Formula, Space group, Case, Method, Remark, Result
NaCaCoH6, F-43m, "neutral Ca vacancy, 36-atom cell", r²SCAN+rVV10, -, calculated widest gap near the Fermi level 1.781 eV; calculated gap between filled and empty levels 0.000 eV
RuRh2Co, R-3m, "(11-20) surface, 4.0 Å film", r2SCAN, doubtful, work function 4.43 eV